Calculated properties

transition-state theory on RPBE//r2SCAN+rVV10 run on α-cristobalite SiO₂(101) slab terminated by 4.9 single Si–OH groups per nm² of surface, etch step (*O)3SiF + Cl2(g) → (*O)2SiClF + *OCl (Cl2 breaking the Si-O back bond), 1.63 nm² cell (remark: r2SCAN+rVV10 missed its lab check on barriers; a lower path may exist) finished: common logarithm of the rate in s⁻¹ per empty site for crossing the barrier from the gas at 1 Torr and 25 °C = -60.7, common logarithm of the rate in s⁻¹ per empty site for crossing the barrier from the gas at 1 Torr and 250 °C = -33.5, common logarithm of the rate in s⁻¹ per empty site for crossing the barrier from the gas at 1 Torr and 600 °C = -18.9